Simulation summary

r2SCAN gives AgCuGa2Se4 (I-4) a root mean square atomic displacement (Ag, ∥ c, 298 K) of 0.156 Å, a square root of the mean-square displacement (MSD) of Ag along an axis normal to c at 298 K of 0.155 Å, a root mean square atomic displacement (Cu, ∥ c, 298 K) of 0.142 Å, a square root of the mean-square displacement (MSD) of Cu along an axis normal to c at 298 K of 0.141 Å, a root mean square atomic displacement (Ga, ∥ c, 298 K) of 0.102 Å and a square root of the mean-square displacement (MSD) of Ga along an axis normal to c at 298 K of 0.106 Å.